Simulation summary

r2SCAN predicts that the complex formed by substitutional C on the O site and substitutional C on the O site (C$_{\mathrm{O}}$–C$_{\mathrm{O}}$) in corundum (alumina) (most favourable atomic arrangement for each defect charge) (remark: the supercell may bias an open shell's anisotropy; not checked against measurements) has an algebraically smallest eigenvalue of P$_{ij}$, the elastic dipole tensor, in the 0 charge state (positive if the crystal expands) of 1.4 eV, a middle principal value of the elastic dipole tensor P$_{ij}$ at q = 0 (positive = expands the crystal) of 19.5 eV and a highest principal component of the elastic dipole tensor, P$_{max}$ (charge state 0, positive for expansion of the host) of 22.2 eV.

r2SCAN gives an interstitial N atom (N$_{\mathrm{i}}$) in cubic gallium arsenide (in the lowest-energy configuration along its migration path) (remark: this method missed its lab check) a lowest principal value of the elastic dipole tensor for q = -1, E$_F$ = E$_{VBM}$ (positive = expansive) of -0.4 eV, a median eigenvalue of P$_{ij}$ for q = -1 and E$_F$ = E$_v$ (positive = lattice expansion) of 4.1 eV and a P$_1$ in the -1 charge state for E$_F$ = E$_v$ (elastic dipole principal values ordered P$_1$ ≥ P$_2$ ≥ P$_3$, positive for dilatation of the crystal) of 11.2 eV.